Calculations on the gas-phase dissociative ionization e⁻ + BMe(OMe) → B(OMe)⁺ + CH3 + 2 e⁻ with B2GP-PLYP-D3(BJ)//ωB97X-D3(BJ) (remark: not checked against measurements) yield a minimum energy thermochemically required for the reaction at 0 K of 11.22 eV.